Calculated properties

When heavily carbon-doped BP (F-43m, 2.7×10²¹ dopant atoms/cm³ on 6.25% of the boron sites) (neutral dopants in a periodic supercell, undoped r2SCAN lattice parameters, without SOC) is calculated with DFT (r2SCAN) (remark: the same calculation in HSE06 missed its lab check), the theoretical bandgap shift of the undoped host with the same number of added electrons and a uniform compensating background is -0.020 eV, the electron optical effective mass (undoped host, same electron concentration, jellium background) is 0.443 mₑ and the unscreened plasma frequency of the undoped host with the same number of electrons in a jellium background is 2.89 eV. When an O atom (neighbours Ga at 1.86 Å (which has 4 O), In at 2.23 Å (5 O), In at 2.26 Å (6 O), In at 2.59 Å (6 O); 2.4 Å from the defect) at an O vacancy (charge +2; the missing O was bonded to 3 In and 1 Ga; nearest metals In at 1.9 Å, In at 2.2 Å, Ga at 2.4 Å, In at 2.6 Å and In at 3.3 Å) in amorphous In-Ga-O with In:Ga = 3:1 (broadening width 1 eV, energies corrected to reproduce the experimental peak in ZnO) is calculated with LAK with a full core hole on r²SCAN geometries (remark: not checked against measurements; a learned potential made the glass), the O K-edge XAS peak cross-section (1st of 3 peaks) is 1.26 Mb, the O K-edge XAS intensity at the top of peak 2 of 3 (as a cross section) is 0.73 Mb and the peak absorption cross section σ_peak at the oxygen K edge (3rd peak out of 3) is 0.35 Mb. When an O vacancy with one H inside, in amorphous SnZnO (cation ratio Sn:Zn = 1:1) is calculated with HISS (remark: a learned potential made the glass; not checked against measurements; leaves out levels buried in the valence band; some of its traps are shallow in r2SCAN, and may ionise in a larger cell), the site-to-site spread (SD) of the occupied defect Kohn-Sham eigenvalue, charge state -1 is 0.53 eV. When an O atom (neighbours Ga at 1.93 Å (which has 4 O), In at 2.22 Å (6 O), Zn at 2.22 Å (4 O), In at 2.34 Å (6 O); 3.91 Å from the defect) at an O vacancy (charge +2; the missing O was bonded to 1 In and 2 Ga; nearest metals In at 1.9 Å, Ga at 2.5 Å, Ga at 2.6 Å, Ga at 3.0 Å and Ga at 3.3 Å) in non-crystalline In–Ga–Zn oxide with [In]:[Ga]:[Zn] = 2:3:1 is calculated with LAK ΔSCF on r²SCAN geometries (remark: not checked against measurements; a learned potential made the glass; without the cell's charged background, about 0.2 eV higher per unit of positive charge), the O 1s core-level binding energy shift relative to the O average in the defect-free film is 0.19 eV. We ran r²SCAN on PBEsol geometries on randomly distributed Cl_Mo substitutional defects in molybdenum [Im-3m, cubic] (12.0 for every 100 atomic sites of the perfect crystal) (remark: many defects may have changed form on relaxing) and found that its Fermi-level DOS per atom is 0.61 states/(eV atom). We ran r²SCAN+rVV10 on the reaction In(CH3)2* → InCH3* + CH3* (decomposition of an adsorbed fragment; the group's CH3 moves to a surface In atom that is three or more bonds from its site, and its In atom bonds to a surface In atom that is bonded to its site) at two bonded surface atoms (In-CH3 and As-In(CH3)2) on otherwise clean InAs(110) surface (1.57 nm² simulation cell) and found that its net charge of the reacting C atom from Bader analysis of the transition state is -0.46 e. When a vanadium atom occupying a B lattice site in boron nitride [F-43m, cubic] (M_tot = 0 μ_B at q = +2, M_tot = 1 μ_B at q = +1) is calculated with HISS (remark: such values missed their lab check), the reorganization energy in charge state +2, from the optimized geometry of charge state +1 is 0.57 eV, the dimensionless Huang–Rhys coupling constant S for the defect relaxing in charge state +2 from its charge +1 geometry is 4.9, the effective phonon energy ħΩ in charge state +2, along the +2/+1 configuration coordinate is 106 meV, the reorganization energy in charge state +1, from the optimized geometry of charge state +2 is 0.62 eV, the dimensionless Huang–Rhys coupling constant S for the defect relaxing in charge state +1 from its charge +2 geometry is 5.1 and the effective phonon energy ħΩ in charge state +1, along the +2/+1 configuration coordinate is 111 meV. When the band of the antisymmetric Hf-O stretch of OH bonded to two Hf (mixed with the symmetric Hf-O stretch of OH bonded to two Hf; bend of OH bonded to two Hf; 4 modes per cell) on hydroxylated monoclinic HfO2(001), with 7.6 bridging OH per nm² (1.1 nm² cell) is calculated with r²SCAN+rVV10, the average interatomic distance in the bonds that stretch is 2.151 Å and the interatomic force constant along the bond axis, from the Cartesian Hessian is 5.0 eV/Å². We ran hybrid DFT (HSE06) on Bi on Te's site in trigonal Te [P3121] and found that its minimum Bi–Te interatomic distance in charge state -1 is 2.94 Å and its Δr(Bi) from the lattice site, q = -1 is 0.20 Å. We ran DFT (r2SCAN) on Ni at the (10-13)[1-210] symmetric tilt grain boundary in hcp Ru (substituting for Ru 3.6 Å from the boundary plane, one solute atom per 0.67 nm²) (remark: this method missed its lab check) and found that its impurity segregation energy with respect to the substitutional position in bulk Ru (negative = attractive) is -0.02 eV. When the Mg_Al–V_N center in wurtzite aluminum nitride [P63mc, hexagonal] (charge +1, spin 1/2, about Cs symmetry, nucleus: Mg with 3 N at 1.99 to 2.01 Å, part of the defect, 3.33 Å from the atom with the most spin) is calculated with PBEsol on HSE06 geometries, the CQ(²⁵Mg) is 22.8 MHz and the atomic spin population (Voronoi partitioning) is 0.145 electrons. When interstitial O in stibnite Sb2S3 [Pnma] is calculated with r²SCAN+rVV10, the minimum O–S interatomic distance in charge state +4 is 1.51 Å, the minimum O–S interatomic distance in charge state 0 is 1.62 Å and the minimum O–Sb interatomic distance in charge state -2 is 2.10 Å. We ran r²SCAN ΔSCF on an O atom (neighbours Ga at 1.90 Å (which has 4 O), Ga at 1.95 Å (4 O), Ga at 2.16 Å (5 O), In at 2.29 Å (6 O); 2.85 Å from the defect) at an O vacancy holding one H (charge -1; as H on metal; the missing O was bonded to 1 In and 2 Ga; nearest metals Ga at 1.5 Å, In at 1.6 Å, Ga at 2.3 Å, Ga at 3.3 Å and In at 3.4 Å) in amorphous In-Ga-O with In:Ga = 1:2 (remark: not checked against measurements; a learned potential made the glass; metals trap two of the electrons, and in HSE06 such forms are almost never as stable as charge +1; without the cell's charged background, about 0.2 eV higher per unit of positive charge) and found that its O 1s core-level binding energy shift relative to the O average in the defect-free film is 0.41 eV. We ran ωB97M-V/SMD//B3LYP-D4 on the aqueous-phase hydrolysis of the Si-O linkage by H3O⁺ in the Si(OH)F2-OSiH3 cluster representing SiO2 (no additional explicit H2O molecules, 1 mol/L etchant, associative route) (remark: this method missed its lab check; with so few waters the barrier may be far off) and found that its Gibbs free energy barrier at 25 °C (largest rise from the reactants or any preceding minimum) is 94.6 kJ mol⁻¹, its log10 of the Eyring rate constant per bond (s⁻¹) at 25 °C and 1 M etchant is -3.8 and its dilute-limit log k at 25 °C (k = second-order Eyring rate constant per bond in M⁻¹ s⁻¹) is -3.8. When the band of the antisymmetric Hf-N stretch of N bonded to two C and Hf (mixed with the N-C stretch of CH2 bonded to C and N; one mode per cell) at the reacting site after the step Ge-H* + Hf(NEtMe)4 → Ge-Hf(NEtMe)3* + HNEtMe on H-terminated Ge(100)-(2×1) (one H per dimer atom) (slab model with a cell area of 1.3 nm²) is calculated with DFT (PBEsol) (remark: not checked against measurements; the product may have lower forms; rough, from few k-points), the per-cell infrared absorption intensity summed over x and y in the surface plane is 35 km/mol. When the band of the rock of CH3 bonded to Si (the highest in wavenumber of 3 such; 3 modes per cell) at the reacting site before the step O-SiMe3* + SiH(NMe2)3 → O-SiH(NMe2)2* + SiMe3(NMe2) (earlier: SiMe3(NMe2) binds at O-H and loses NMe2 as HNMe2) on alpha-cristobalite SiO2 (101) surface carrying 4.9 × 10¹⁴ single silanols/cm² (slab model with a cell area of 1.6 nm²) is calculated with rev-vdW-DF2 (remark: such values missed their lab check in r2SCAN+rVV10), the intensity-weighted harmonic frequency ΣI_iω_i/ΣI_i is 841 cm⁻¹. We ran RPBE//rev-vdW-DF2 on AlCl3 adsorbed on the mixed aluminum/rhodium-terminated (110) face of RhAl already covered with 3.0 PF3 species per square nanometer (periodic surface cell of 1.01 square nanometres) (remark: the same calculation in rev-vdW-DF2 missed its lab check on clean surfaces; it may split as it lands) and found that its adsorption energy difference from the bare surface (positive if weaker) is 0.49 eV. We ran hybrid DFT (HSE06) on an adatom of Cr on free-standing monolayer phosphorene (remark: the same atoms are lower as another defect; the spin is unsure; such sites, shapes and spins missed their lab check) and found that its net magnetic moment from spin at q = 0 is 6 μB. When polar orthorhombic Hf0.25Zr0.75O2 with Ge substituting for 3.12% of the cations (unstressed, one Zr24Hf7GeO64 SQS, uniform polarization inversion, SA-type oxygen displacement across the cation planes, Pbcm structure on the path) is calculated with r²SCAN+rVV10, the saddle-point volume per cation site is 32.69 Å³ and the theoretical energy band gap (at the transition state) is 4.15 eV. When RhF6 adsorbate on RhSi(011) in the MnP structure type (axis setting b < a < c), Si-terminated and precovered with 7.6 Cl atoms per nm² (periodic surface cell of 1.58 square nanometres) is calculated with r²SCAN+rVV10//rev-vdW-DF2 (remark: the same calculation in rev-vdW-DF2 missed its lab check on clean surfaces; the layer rearranges into a higher form than its reference, and a lower one may exist; an adsorbed state may be short-lived; it may split as it lands), the Ead (negative = bound) is -4.99 eV and the adsorption energy difference from the bare surface (positive if weaker) is 1.88 eV. When monoclinic P21/c HfO2 with 6.25% cation-site In doping and 1.56% of O sites vacant for charge compensation (lattice-matched to the polar phase's (111) plane under 0% biaxial strain, own minimum-energy orientation, cation disorder from a single Hf30In2O63 SQS) is calculated with DFT (PBEsol) (remark: not checked against measurements; the monoclinic phase is strongly distorted), the energy relative to the polar o-phase (Pca2_1) film is 29.3 meV per formula unit. When the CCCHCHCO* fragmentation step giving CHCHCC* + CO* on an Rh(100) slab is calculated with harmonic transition-state theory on RPBE//rev-vdW-DF2, the base-10 logarithm of the forward reaction rate constant in s⁻¹ at 200 °C is 10.6, the base-10 logarithm of the forward reaction rate constant in s⁻¹ at 300 °C is 11.2, the base-10 logarithm of the forward reaction rate constant in s⁻¹ at 400 °C is 11.7 and the log10 of the reverse reaction rate per site in s⁻¹ at unit coverages and 300 °C is 3.2. When a shorted capacitor of wurtzite Al0.67Sc0.33N (0001) between Ti-ended TiN(111) electrodes (8 cation planes thick, ordered alloy with zigzag chains of the rarer cation, rock-salt TiN strained to fit the film, abrupt single-domain model, with Al in place of all the outermost cations at its top interface, polarized toward the top interface) is calculated with RPBE on r²SCAN+rVV10 geometries (remark: not checked against measurements; the electrode is strained by up to 5.6%), the change in the top electron barrier on going from the stoichiometric to the off-stoichiometric interface is -0.10 eV. We ran harmonic transition-state theory on r²SCAN+rVV10//rev-vdW-DF2 on the elementary step SiH2I2* → SiH2I* + I* on the Cl-precovered (8.9 per nm²) Si-terminated IrSi(011) surface, axes b < a < c (periodic surface cell of 1.57 square nanometres) (remark: the same calculation in rev-vdW-DF2 missed its lab check on clean surfaces' barriers; DFT didn't follow the whole path) and found that its log10 of the reverse reaction rate per site in s⁻¹ at unit coverages and 300 °C is -5.2. When an F atom (bonded to C, and to Zr of the surface; one of 2 alike) of intact adsorbed octafluorocyclobutane on bare monoclinic ZrO2(-111) (coverage 0.75 per nm²) is calculated with PBEsol ΔSCF on r²SCAN+rVV10 geometries (remark: not checked against measurements), the F 1s binding energy shift relative to F bonded to C in gas-phase C4F8 is -0.68 eV. When Zn_i migration in zinc-blende gallium phosphide (path: the lowest for long-range travel, charge 0) is calculated with DFT (PBEsol) (remark: a rival form or path lies close; not checked against measurements), the migration volume (positive if pressure raises the barrier) is -1.1 Å³, the strain derivative of the migration barrier for biaxial strain in the (001) plane (tensile positive), minimum over orientations is -23 meV/%, the strain derivative of the migration barrier for biaxial strain in the (001) plane (tensile positive), maximum over orientations is 65 meV/%, the lower limit over orientations of the slope of hopping barrier versus tensile strain, uniaxial loading along [110] is -16 meV/% and the largest (most positive) strain coefficient of the migration energy among orientations, under uniaxial tension along [110] is 46 meV/%. We ran DFT (PBEsol) on Zn at the coincidence interface of Ir(111) with Ta-terminated WC-type TaN(0001) (one solute atom per 1.02 nm², matched at 16:13 surface cells, rotated by 13.9°, TaN strained by 2.7% and 2.7%) (remark: not checked against measurements; an idealized interface, with no sites tried inside the TaN) and found that its minimum segregation energy over all sites, relative to a substitutional site in bulk Ir (negative if bound) is -0.24 eV. We ran r²SCAN+rVV10//rev-vdW-DF2 on the reaction cyclo[CH(SiCl3)CHCHCHCH]* → cyclo[CH(SiCl2)CHCHCHCH]* + Cl* on Si-terminated HfSi(210) (axes b < c < a) (remark: the same calculation in rev-vdW-DF2 missed its lab check) and found that its barrier height from the adsorbed reactant to the transition state is 0.44 eV and its apparent activation energy relative to the gas-phase reactant is -0.77 eV. When the aqueous-phase hydrolysis of the Si-O linkage by H3O⁺ in the Si(OSiH3)F2-OSiH3 cluster representing SiO2 (6 extra explicit H2O, [etchant] = 1 M, associative pathway) is calculated with PBE0-D3(BJ)/SMD//B3LYP-D4 (remark: this method missed its lab check; probably too high, as the hydronium must stay beside the bond), the ΔG(INT3, adduct) vs. separated reactants at 25 °C is 54.9 kJ mol⁻¹, the G_rel of the 4th TS (Si–O bond-breaking step, 25 °C, separated reactants as reference) is 58.6 kJ mol⁻¹ and the free energy of the product complex with respect to the isolated reactants at 25 °C is 37.9 kJ mol⁻¹. We ran ωB97X-D3(BJ) on gaseous CrCp(CO)2(NO) (name: dicarbonyl(cyclopentadienyl)(nitrosyl)chromium) and found that its C–Cr–N interatomic angle is 94 degrees and its angle subtended at Cr by the cyclopentadienyl ring centre and the N atom is 127 degrees. We ran a mean-field microkinetic model on rev-vdW-DF2 (worse than guessing on published processes) on thermal ALD of NiSi on Ni/Si-terminated NiSi(010) (axes b < a < c) from Ni(EtCp)2, then Si3H8 (doses: 10 Pa for 2 s then 100 Pa for 10 s, with 5 s purges) (remark: this model missed its lab check; growth from the precursor alone may be false; the model has no sink for the precursor's carbon, so any that stays limits growth; no growth of NiSi; that may be false, as this functional puts deposition too far uphill) and found that its net Ni loading per cycle at T = 100 °C is 0.011 atoms/nm² and its net Si loading per cycle at T = 100 °C is 0.022 atoms/nm². We ran DD-r²SCAN on the O_C–Sc_Si center in 4H-silicon carbide [P63mc, hexagonal] (hk configuration, C(h) and Si(k) sites, total magnetic moment 0 μ_B for q = +1 and 1 μ_B for q = 0) (remark: the carrier changes its orbital on the way; such barriers missed their lab check, and real ones can be far lower) and found that its hole capture barrier Eb (classical, CCD, initial charge state q = 0) is 1.30 eV.